Calculated properties

With SG4, we obtain for Ba₄Bi₂S in I4/mmm (at a pressure of 4.5 GPa) (remark: doubtful: the gap is so narrow that the bands may be inverted) an electron effective mass of 0.29 m₀.
With PBEsol, we obtain for Ta₂MoO₈ in Cmm2 (biaxially strained by +1.6% in the (100) plane) (remark: doubtful) an electron effective mass of 5.04 m₀.
Calculations on Ag3CuS2 in I41/a with r²SCAN yield an electron effective mass of 0.46 m₀.
Calculations on PbMg₂SeTe₂ in Cm with OFR2 yield an electron effective mass of 0.64 m₀.